DFT results

## Si(100)-(2×1), with one H on each dimer atom, etch step (*O)(*Si)(*SiH)SiF + HF(g) → (*Si)(*SiH)SiF2···*OH (HF adding across the Si-O back bond; O inserted in one of its back bonds), 1.18 nm² cell
transition-state theory on HSE06-D3(BJ)//r2SCAN+rVV10 with a CCSD(T) cluster correction results
remark: r2SCAN+rVV10 missed its lab check on barriers
log10 of the rate of crossing the barrier in s⁻¹ (from the gas at 1 Torr, per free site, 25 °C): -13.8
log10 of the rate of crossing the barrier in s⁻¹ (from the gas at 1 Torr, per free site, 250 °C): -6.7
log10 of the rate of crossing the barrier in s⁻¹ (from the gas at 1 Torr, per free site, 600 °C): -2.9
log10 of the rate constant of crossing the barrier in s⁻¹ (from the adsorbed state, 25 °C): -9.4
log10 of the rate constant of crossing the barrier in s⁻¹ (from the adsorbed state, 250 °C): -0.3
log10 of the rate constant of crossing the barrier in s⁻¹ (from the adsorbed state, 600 °C): 4.6

## single-layer NbOCl2 with the NbOI2-type structure, at -2% strain along the halogen-bridged axis with the other axis held, in a form with the cell's two metals shifted opposite ways, on the polar form's lattice
r²SCAN results
remark: not checked against measurements
energy relative to the polar form: 12.68 meV per 8-atom cell

## cubic LiIrIn2 in #225, orientation-averaged, single crystal, diffuse surface scattering (p = 0)
RPBE + a Boltzmann size-effect model results
remark: not checked against measurements; its bulk resistivity comes from a calculation that missed its lab check
square-wire resistivity at 295 K (5 nm wide): 30.3 μΩ cm
square-wire resistivity at 295 K (10 nm wide): 20.4 μΩ cm
square-wire resistivity at 295 K (20 nm wide): 15.4 μΩ cm
square-wire resistivity at 295 K (50 nm wide): 12.4 μΩ cm

## freestanding (111)-oriented film of cubic HfO2 (P-43m, 5 cation layers thick), H2O uptake: 2 per 44 Å² per face
one-shot HSE06 on r2SCAN+rVV10 orbitals and geometries results
remark: not checked against measurements; the film left that phase as it relaxed, and what it became depends on the search
excess energy per surface area (mean of both faces, relative to the crystal and free H2O at 0 K): 0.064 J/m²
energy relative to the bulk monoclinic (P21/c) phase and free H2O at 0 K: 202.6 meV per cation

## non-crystalline SiO2 with 4.1 surface OH groups per square nanometer, reaction O-H* + MoCl5 → O-MoCl4* + HCl at a full inhibitor layer of (3-aminopropyl)triethoxysilane (bound by APTES + H* → SiC7H18NO2* + C2H6O; 1.4 per nm²), slab cell with a surface area of 1.45 nm²
HSE06-D3(BJ)//r2SCAN+rVV10 results
remark: not checked against measurements; an unconfirmed saddle; one patch of a glass that a learned potential made; the slab has a lower form
transition-state energy (relative to the separated reactants): 0.05 eV
activation barrier (from the adsorbed state): 0.86 eV
shift of the transition-state energy by the inhibitor (inhibited less uninhibited surface, each at its best site): 0.56 eV

## CH3C adlayer/C49-TiSi2(021) (Si-terminated, a < c < b), lateral cell area: 1.36 nm²
optB88-vdW//rev-vdW-DF2 results
remark: not checked against measurements
mean formation energy per adsorbate (0.7 per nm², against CH4(g) and H2(g)): 1.41 eV
mean formation energy per adsorbate (3.7 per nm², against CH4(g) and H2(g)): 1.39 eV
mean formation energy per adsorbate (5.2 per nm², against CH4(g) and H2(g)): 1.62 eV
mean formation energy per adsorbate (7.4 per nm², against CH4(g) and H2(g)): 1.87 eV
mean formation energy per adsorbate (8.1 per nm², against CH4(g) and H2(g)): 2.09 eV

## tetragonal Hf2Ni in #140, geometry optimized at the r²SCAN level
r2SCAN + SOC results
product ρλ of resistivity and mean free path (constant mean free path, along a): 43.1 ×10⁻¹⁶ Ω m²
product ρλ of resistivity and mean free path (constant mean free path, along c): 31.2 ×10⁻¹⁶ Ω m²
product ρλ of resistivity and mean free path (constant mean free path, from the conductivity's mean over directions): 38.2 ×10⁻¹⁶ Ω m²

## amorphous In-Ga-Zn-O (In:Ga:Zn = 1:2:1), O atom (bonded to 2 In, 1 Ga and 1 Zn at 2.00 to 2.12 Å), defect-free quenched configuration #2
HSE06 on r2SCAN geometries results
remark: such values missed their lab check; a learned potential made the glass
quadrupole coupling C_Q of ¹⁷O: -2.81 MHz

## non-crystalline InGaZnO4, O atom (bonded to 2 In and 2 Zn at 1.96 to 2.30 Å), defect-free quenched configuration #4
LAK on r2SCAN geometries results
remark: such values missed their lab check; a learned potential made the glass
quadrupole coupling C_Q of ¹⁷O: -2.96 MHz

## cubic MgO in #225, Co incorporated on the Mg sublattice (Co_Mg), most favourable atomic arrangement for each defect charge
HSE results
remark: the supercell may bias an open shell's anisotropy; not checked against measurements
isotropic principal value of the elastic dipole (positive if it expands the crystal) (charge -1, Fermi level at the valence band top): 3.6 eV

## clean (0001) facet of Ru, TiI4 adsorbed, slab cell with a surface area of 1.01 nm²
RPBE//r2SCAN+rVV10 results
remark: not checked against measurements
molecular adsorption energy (negative if bound): -2.68 eV

## the gas-phase reaction GeCl3(OPh) → GeCl3 + OPh
ωB97M-V//PBE0-D3(BJ) results
remark: not checked against measurements
bond dissociation enthalpy at 298 K: 276.6 kJ/mol
Gibbs energy of reaction at 298 K and 1 bar: 221 kJ/mol
Gibbs energy of reaction at 500 K and 1 bar: 180 kJ/mol
Gibbs energy of reaction at 700 K and 1 bar: 140 kJ/mol